DFT results

r²SCAN+rVV10 run on glassy GeSe, reaction Ge-Se + CH3OH → Ge-OCH3 + H-Se of one molecule with one Ge-Se bond, at one 2.42 Å bond picked as typical, with the attacked Ge bonded to 3 Se and 1 Ge, and the leaving Se to 2 Ge at an angle of 93° to the bond, with the molecule beside it, before it reacts (remark: a learned potential made the glass) finished: d(Ge–Se) between the attacked and leaving atoms = 2.42 Å, Ge(attacked)–O(molecule) distance = 4.07 Å, distance between the attacking molecule's oxygen and the transferring hydrogen = 0.99 Å, r(leaving Se···transferred H) = 4.50 Å